crystal	system	method	remark	effective Hubbard correlation energy U of the defect at charge -1 [eV]
interstitial O at the interfaces of SiO$_2$ with both polar surfaces of 4H-SiC	depth 0.3 Å into 4H-SiC measured from interface 1, the (0001) Si face of 4H-SiC facing SiO$_2$, 1 C and 1 Si bonding partners at charge 0, 2 Si at charge -2	HISS	one site in one model; its rebonding leaves an atom further out short of a bond; the defect moves or rebonds away from this site; its depth differs with its charge; the same calculation in HSE06 missed its lab check	-1.94